Computed values

| crystal | symmetry | case | method | result |
|---|---|---|---|---|
| zircon-type HfSiO4 | - | phosphorus at the silicon position (PSi) | HSE06 | (+/-) charge transition level above the VBM 5.68 eV; (+/-) charge transition level below the CBM 1.56 eV |
| EuAgP | P63/mmc | - | r2SCAN | computed E_g (insulating spin channel) 0.66 eV |